DFT results

- monoclinic GeO3Sn (C2/m), (001) in-plane biaxial strain of -0.75%: vdW-DF-cx volume per atom 13.4 Å3/atom